formula  symmetry  system  functional  remark  result
BiSc₅Se₄  Immm, No. 71  neutral V_Sc defect (site 2 of 3), supercell of 30 atoms  DFT-PBEsol  -  density of states within about 0.4 eV of the Fermi level 0.505 states/eV per atom
CsS3  P-1  -  rMS-RPBEl  -  calculated band gap 2.23 eV
CaSb  P6₃/mmc, No. 194  neutral Ca_Sb defect, Sb-rich case, periodic cell with 32 atoms  revTPSS  doubtful: it includes the strain energy of another functional's geometry  defect formation energy 2.65 eV
3R-CuYO₂  -  (101̄0) surface plane, film 4.1 angstroms in thickness  DFT-PBEsol  -  mean distance to the nearest neighbour 1.847 Å; distance between the film's outermost nuclei 2.821 Å; shortest distance between two atoms 1.716 Å
Al₅PAsSb₃  R3m, No. 160  (112̄0) surface plane, film 4.2 angstroms in thickness  hybrid DFT (HSE06)  -  calculated band gap 2.34 eV
Y₃Se₂  R3̄c, No. 167  -  DFT-PBEsol  -  volume 26.3 Å³/atom
La2PdCuGe2  P-6m2  neutral Ge vacancy (next to 3 Pd), 24-atom cell  hybrid DFT (HSE06)  doubtful: the cell's symmetry or starting geometry may have kept it from a lower structure  density of states within about 0.4 eV of the Fermi level 0.336 states/eV per atom
VCu2  P6/mmm  (10-10) surface, 10.7 Å film  r2SCAN+rVV10  doubtful: it includes the strain energy of another functional's geometry  surface energy 2.86 J/m2